{"compound": "CaRhSi3", "space_group": "I4mm, no. 107", "method": "PBEsol", "net spin moment [μB per atom]": 0.00}
{"compound": "Cu3TaTe4 (copper tantalum telluride)", "space_group": "P-43m, no. 215", "method": "r2SCAN+rVV10", "ρ_calc [g/cc]": 7.11, "signed distance to the hull of all other phases (positive above) [meV per atom]": -72, "E_coh [eV per atom]": 4.11}
{"compound": "Ba2Cu2S3", "space_group": "C2/m, no. 12", "method": "r2SCAN+rVV10", "cell volume per atom [Å3/atom]": 25.4}
{"compound": "inverse perovskite Ca3SnO", "method": "r2SCAN+rVV10", "ρ_calc [g/cc]": 3.83, "signed distance to the hull of all other phases (positive above) [meV per atom]": -68, "E_coh [eV per atom]": 4.44}
{"compound": "Pr3Re2O9", "space_group": "P-1, no. 2", "system": "gap: HSE06, wavelength: 589, thickness: 500", "method": "r²SCAN", "remark": "4f levels left out", "theoretical EP at the smallest direct gap [eV]": 0.05}
{"compound": "Na7Sr8Mn8AgH48", "space_group": "Cm, no. 8", "method": "r²SCAN", "remark": "the magnetic order is undecided", "largest site-resolved magnetic moment [μ_B]": 1.54, "magnetic polarization J [T]": 0.23, "min(E_non-FM) − EFM [meV per magnetic atom]": 1}
{"compound": "(001)-oriented Cs2MgCl4 surface", "space_group": "I4/mmm, no. 139", "method": "r²SCAN", "ionization energy [eV]": 6.06}
{"compound": "(120)-oriented ZnGaAsS surface", "space_group": "Pca21, no. 29", "system": "against: water", "method": "HSE06, as a correction to r2SCAN+rVV10", "ionization energy (HSE06) [eV]": 5.84, "HSE06 electron affinity [eV]": 3.35}